Ir₃La₅Ba (C2/m) by r2SCAN => density 7.32 g/cm³, energy above competing phases 12 meV/atom, cohesive energy 5.42 eV/atom, states at Fermi level 0.67 per eV per atom
Hf2SiO6 (P-1) by r2SCAN => density 8.01 g/cm³, energy above competing phases 43 meV/atom, cohesive energy 7.35 eV/atom
Pd₂RhCo₂Fe (Amm2) by r2SCAN => density 10.23 g/cm³, energy above competing phases 68 meV/atom, cohesive energy 4.67 eV/atom, states at Fermi level 0.73 per eV per atom
NdYSc2O6 (Pm) by r2SCAN => density 5.39 g/cm³, energy above competing phases 84 meV/atom
TlPd₃ (P6₃/mmc) by r2SCAN => density 13.10 g/cm³, energy above competing phases 28 meV/atom, cohesive energy 3.82 eV/atom, states at Fermi level 0.46 per eV per atom
Ga₅ScAs (Cm) by r2SCAN => density 5.59 g/cm³, energy above competing phases 62 meV/atom, cohesive energy 3.41 eV/atom, states at Fermi level 0.23 per eV per atom
Fe₃Ac₂Si₄ (Cmcm) by r2SCAN => density 7.07 g/cm³, energy above competing phases 32 meV/atom, cohesive energy 4.83 eV/atom, states at Fermi level 0.49 per eV per atom
Ga2B3 (C2/m) by r2SCAN => density 4.84 g/cm³, energy above competing phases 121 meV/atom, cohesive energy 4.73 eV/atom, states at Fermi level 0.13 per eV per atom
NiTi₃N (Cmcm) by r2SCAN => density 5.67 g/cm³, cohesive energy 5.76 eV/atom, states at Fermi level 0.566 per eV per atom
Cr₂Se₂IBr (P3m1) by r²SCAN+rVV10 => density 5.31 g/cm³, energy above competing phases 36 meV/atom, cohesive energy 3.45 eV/atom
VSF (P1̄) by r²SCAN+rVV10 => density 3.79 g/cm³, cohesive energy 5.00 eV/atom
GaFeMg (P4₁22) by r2SCAN => density 5.39 g/cm³, energy above competing phases 29 meV/atom, cohesive energy 3.19 eV/atom, states at Fermi level 0.49 per eV per atom
V₂In₂Te₅ (P3m1) by r²SCAN+rVV10 => density 6.16 g/cm³, energy above competing phases 42 meV/atom, cohesive energy 3.55 eV/atom, states at Fermi level 0.13 per eV per atom
SnGaO₂ (P3̄) by r²SCAN+rVV10 => density 5.61 g/cm³, energy above competing phases 111 meV/atom, cohesive energy 4.65 eV/atom, states at Fermi level 0.01 per eV per atom
InMgSiN₃ (P2₁) by r2SCAN => density 4.77 g/cm³, energy above competing phases 74 meV/atom, cohesive energy 4.73 eV/atom
NbScO₃ (Pmmn) by r2SCAN => density 5.42 g/cm³, energy above competing phases 17 meV/atom, cohesive energy 7.03 eV/atom
NiGe₂O₅ (P1) by r²SCAN+U => density 5.68 g/cm³, energy above competing phases 76 meV/atom
Co₄Nd₂CaSr (P3m1) by r2SCAN => density 5.23 g/cm³, energy above competing phases 31 meV/atom, states at Fermi level 0.42 per eV per atom
Zr₃Nd₂N₃ (P2₁/c) by r2SCAN => density 7.21 g/cm³, energy above competing phases 53 meV/atom, states at Fermi level 0.57 per eV per atom
Cu12GeV4S16 (R3m) by r2SCAN => density 4.05 g/cm³, energy above competing phases 89 meV/atom, cohesive energy 4.14 eV/atom
Fe₂CuO₂F₄ (P4₂/mnm) by r²SCAN+rVV10 => density 4.85 g/cm³, energy above competing phases 45 meV/atom, cohesive energy 4.60 eV/atom
Na3Mg3Hf6Ta2N14 (R3) by PBEsol => density 9.39 g/cm³, energy above competing phases 61 meV/atom, states at Fermi level 0.14 per eV per atom
disilver telluride (P4/nmm), no spin by r²SCAN+rVV10 => density 8.62 g/cm³, cohesive energy 3.01 eV/atom, states at Fermi level 0.104 per eV per atom; vs lab value: Ag2Te (P21/c): cohesive energy 2.82 eV per atom (heats of formation); Ag2Te (hessite, orthorhombic, P21/c): density 8.35 g/cm³ (calculated from X-ray cell)
AuPaTh₂As₂ (P3̄m1) by r²SCAN+rVV10 => density 10.93 g/cm³, energy above competing phases 151 meV/atom, cohesive energy 5.98 eV/atom, states at Fermi level 0.90 per eV per atom